| Formula | Case | Functional | Remark | Bader atomic charge q(Cl) in the electronic ground state [e] | Final-state partial charge on Cl from Bader analysis, including the charge of the core hole [e] | Change in adsorbate Bader electron population from the ground state to the core-hole state (overestimates electron transfer) |
|---|---|---|---|---|---|---|
| bare TiN(100) surface | Cl atom (bonded to Ti of the surface; one of 2 alike) of the adsorbed product of the step TiCl3* → TiCl2* + Cl* (earlier: TiCl4 dissociates at its bond to Cl), coverage 0.86 per nm² | r²SCAN on r²SCAN+rVV10 geometries | the product may have lower forms | -0.66 | 0.00 | 0.49 |